compound & system & method & remark & increase in s-electron count within the atomic sphere relative to the same atom without the defect \\
\hline
amorphous GaZnO_x (Ga/Zn = 5/1) & Ga atom (with a share of the trapped electrons; neighbours O at 1.87, 1.87 and 1.94 Å; nearest metal Ga at 2.39 Å; 1.63 Å from the defect) at an O vacancy with one H 2.2 Å away (charge -1; as H on metal; the missing O was bonded to 2 Ga and 1 Zn; the metals nearest to the vacant site are Ga at 1.6 Å, Ga at 1.7 Å, Zn at 2.4 Å, Ga at 3.0 Å and Ga at 3.1 Å) & r²SCAN & a learned potential made the glass; metals trap two of the electrons & 0.11 \\
amorphous In-Ga-Zn oxide (In:Ga:Zn = 2:3:1) & In atom (with a share of the trapped electrons; neighbours O at 2.17, 2.17, 2.18 and 2.34 Å; nearest metal In at 2.80 Å; 4.26 Å from the defect) at an O vacancy holding one H (charge -1; as H on metal; the missing O was bonded to 3 In and 1 Ga; nearest metals Ga at 2.0 Å, In at 2.3 Å, In at 2.3 Å, In at 2.4 Å and Ga at 2.8 Å) & r²SCAN & a learned potential made the glass; it may ionize in a larger cell; metals trap two of the electrons, and in HSE06 such forms are almost never as stable as charge +1; includes a lasting rearrangement of the glass & 0.12 \\
amorphous oxide with a metal composition of In:Ga:Zn = 3:2:1 & Zn atom (with a share of the trapped electrons; neighbours O at 1.97, 1.99 and 2.21 Å; nearest metal Ga at 2.34 Å; 2.04 Å from the defect) at an O vacancy (charge 0; the missing O was bonded to 1 In, 1 Ga and 2 Zn; nearest metals Ga at 1.7 Å, Zn at 2.0 Å, In at 2.4 Å, Zn at 2.5 Å and Ga at 3.2 Å) & r²SCAN & a learned potential made the glass & 0.09 \\
amorphous InZnO_x (In/Zn = 2/1) & In atom (with a share of the trapped electrons; neighbours O at 2.21, 2.22, 2.25 and 2.36 Å; nearest metal Zn at 2.72 Å; 1.84 Å from the defect) at an O vacancy with one H 3.8 Å away (charge -1; as H on metal; the missing O was bonded to 3 In and 1 Zn; the metals nearest to the vacant site are Zn at 1.8 Å, In at 1.8 Å, In at 2.2 Å, Zn at 2.9 Å and In at 3.2 Å) & r²SCAN & a learned potential made the glass; it may ionize in a larger cell; metals trap two of the electrons, and in HSE06 such forms are almost never as stable as charge +1 & 0.15 \\